* gas-phase dissociation RhMeF2 → RhMeF + F: PBE0-D3(BJ)//ωB97X-D3(BJ) (remark: not checked against measurements) bond dissociation energy at 0 K 4.02 eV
* Mo(CO)3 + H channel of gas-phase MoH(CO)3 dissociation: r²SCAN-D4//ωB97X-D3(BJ) (remark: not checked against measurements) bond dissociation energy at 0 K 1.72 eV